| crystal | symmetry | case | method | result |
|---|---|---|---|---|
| ScIrCoGe | F-43m | - | DFT (PBEsol) | lowest zone-center optical phonon frequency (negative if imaginary) 155.8 cm⁻¹ |
| Li2CuPS4 | I-42m | - | DFT (PBEsol) | cell volume per atom 18 A^3/atom |
| AgZn5 | Cmmm | -1.5% uniaxial deformation along [010] | hybrid DFT (HSE06) | density of electronic states g(E) within roughly 0.2 eV on either side of the Fermi level 0.275 states/eV per atom; E(ε) − E(0) 0.552 meV per atom; tension-positive uniaxial stress -1.117 GPa |
| PbMg2SeTe2 | Cm | at the lattice parameters of PbCd2SeTe2 | GLLB-SC | reciprocal of the direction-averaged inverse hole effective mass 0.838 mₑ |